DFT results

adsorbed OH layer on ZrAl3(110) (D0₂₃ structure, Al-terminated), 1.47 nm² surface supercell by rev-vdW-DF2 (remark: the surface itself rearranges; lies above a mixture of thinner and denser layers in rev-vdW-DF2) => eΦ at an adsorbate coverage of 8.2 per nm² 2.97 eV, adsorbate Bader charge, averaged over the adlayer, at 8.2 adsorbates/nm² -0.95 e
monoclinic HfO2(010) between TiN(001) electrodes with 7.5 more O per nm², N atom (bonded to 1 C at 1.42 Å and 4 Ti at 2.16 to 2.22 Å; bonded to the added C; in the electrode's outer plane) at C on O's site (1.0 Å outside the electrode's outer plane) in a stack by r2SCAN ΔSCF (remark: atoms' shifts narrowly missed their lab check; one small model of the interface; includes a wider rearrangement of the stack; atoms move off their sites) => N 1s BE (vs. EF, calibrated to one measured line) 397.68 eV, N 1s XPS peak shift on the binding-energy scale, measured from the mean position inside the defect-free electrode 0.62 eV